First-principles data

monoclinic AgAuS₂ in C2/m, monoclinic / r2SCAN / formation energy: -0.14 eV per atom
trigonal PtCu₄Ga (101̄0) in P3̄m1, trigonal, 14.4 Å film / r2SCAN / mean distance to the nearest neighbour: 2.493 Å / distance between the film's outermost nuclei: 12.32 Å / shortest distance between two atoms: 2.454 Å
tetragonal Ti₂Te (100) in I4/mmm, tetragonal, 8.7 Å film / r2SCAN / work function: 3.61 eV
cubic LaYAl₂ in Fm3̄m, cubic, Zn incorporated on the Al sublattice, 1 in 16 / HSE06 / substitution energy: 0.09 eV
hexagonal HfFe₆Sn₆ (101̄1) in P6/mmm, hexagonal, 8.1 Å film / PBEsol (remark: not the ground state) / surface energy: 1.23 J/m²
tetragonal LaCo₂BP in I4mm, tetragonal, K incorporated on the La sublattice, 1 in 5 / rVV10 / density of states within about 0.4 eV of the Fermi level: 0.585 states/eV per atom
cubic Ti₃InN in Pm3̄m, cubic, Si incorporated on the Ti sublattice, 1 in 24 / optB88-vdW (remark: doubtful: it includes the strain energy of another functional's geometry) / substitution energy: 2.87 eV
hexagonal Y₆FeIn₂ in P6̄2m, hexagonal, neutral In vacancy defect, 27-atom cell, from the pure elements / r2SCAN (remark: doubtful: it includes the strain energy of another functional's geometry) / formation energy: 3.06 eV
monoclinic Pt₈Sb in C2/m, monoclinic / LDA / density of states within about 0.4 eV of the Fermi level: 0.965 states/eV per atom
LiAlP₂S₆, Se incorporated on the P sublattice in a sheet, 1 in 8 / optB88-vdW (remark: doubtful) / electron affinity: 5.01 eV
rhombohedral CoNiCu₂ (112̄0) in R3m, rhombohedral, 5.0 Å film / r2SCAN / surface energy: 2.19 J/m²
trigonal Mg₂In₇ (0001) in P3̄1m, trigonal, 21.9 Å film / PBEsol (remark: doubtful: the k-mesh, or the interpolation on it, may be too coarse) / density of states within about 0.2 eV of the Fermi level: 0.378 states/eV per atom
tetragonal Ca₂Pd₄ZnGe₃ in P4̄m2, tetragonal, Ag incorporated on the Pd sublattice (site 1 of 3), 1 in 16 / SOGGA11 (remark: doubtful: it includes the strain energy of another functional's geometry) / substitution energy: 1.12 eV
cubic Ba₂MoCrO₆ in Fm3̄m, cubic, Sc incorporated on the Mo sublattice, 1 in 4 / GAM / density of states within about 0.4 eV of the Fermi level: 0.207 states/eV per atom / spin polarisation near the Fermi level: 11.94 % / net spin moment of the cell: 11.38 μB / largest spin moment on one atom: 2.858 μB
orthorhombic Ba₂Cu₃O₅ (100) in Cmmm, orthorhombic, 5.9 Å film / PBEsol / density of states within about 0.2 eV of the Fermi level: 0.367 states/eV per atom
rhombohedral Cd₂InSbO₆ in R3, rhombohedral, neutral interstitial O, 30-atom cell, from the pure elements / BLYP (remark: doubtful: it includes the strain energy of another functional's geometry) / formation energy: 2.50 eV
tetragonal Hf₂ZrSnO₈ in P4̄2m, tetragonal / AM05 (remark: doubtful) / hole mass (harmonic mean over directions): 1.750 m_e
trigonal Hf₂TiS₂Se₄ in P3̄m1, trigonal, Nb incorporated on the Hf sublattice, 1 in 8 / r2SCAN+D3(BJ) / substitution energy: 1.91 eV
A15 Nb₃Rh / WC / density of states within about 0.4 eV of the Fermi level: 0.924 states/eV per atom
PdPtGe in I-4m2, (100) surface, 4.0 Å film / r2SCAN+SOC (remark: doubtful: it includes the strain energy of another functional's geometry) / surface energy: 1.31 J/m²
tetragonal Ta₈Nb (110) in I4/mmm, tetragonal, 13.9 Å film / r2SCAN / surface energy: 2.60 J/m²
rhombohedral IrRh₂In₄ in R3̄m, rhombohedral / MACE-MPA-0 (machine-learned potential) / bulk modulus: 114 GPa
tetragonal Hf₃TiCr₂Ir₂ in I4mm, tetragonal / optPBE-vdW / formation energy: -0.49 eV per atom
monoclinic Mg₂Nb₂O₇ (010) in C2/m, monoclinic, 13.1 Å film / N12-SX / electron affinity: 2.72 eV
orthorhombic BaAu (100) in Pnma, orthorhombic, 12.4 Å film / r2SCAN / surface energy: 0.60 J/m²
tetragonal Ti₂WRu in P4/mmm, tetragonal, neutral Ru-on-W antisite defect, 32-atom cell, from the pure elements / r2SCAN / formation energy: -1.69 eV
tetragonal RhAg₂Zn₅ in I4/mmm, tetragonal / PET-MAD-S 1.6 (machine-learned potential) / formation energy: -0.19 eV per atom
Sc5Se4S in Immm, neutral Se vacancy (site 2 of 2), 30-atom cell / LDA / density of states within about 0.4 eV of the Fermi level: 0.649 states/eV per atom
monoclinic In₃Ga₃N₂As₄ in Cm, monoclinic, neutral As vacancy defect (site 1 of 3), 36-atom cell / PBEsol / computed gap between filled and empty levels: 0.000 eV
Bi2Se3 in P21/m, neutral Bi vacancy (site 1 of 2), 40-atom cell / r2SCAN / mean outward shift of the defect site's first shell of neighbours: -0.427 Å / largest shift of a host atom: 2.436 Å
Ag2ClBr in I-42d, S substituting for Cl, 1 in 8 / PET-OMat-S (machine-learned potential) (remark: doubtful: it relaxed to a cell whose proportions differ from the given one's by over 8%) / substitution energy: 1.46 eV
tetragonal CaLa₂Cu₂O₆ (101) in I4/mmm, tetragonal, 11.1 Å film / r2SCAN+D3(BJ) / density of states within about 0.2 eV of the Fermi level: 0.252 states/eV per atom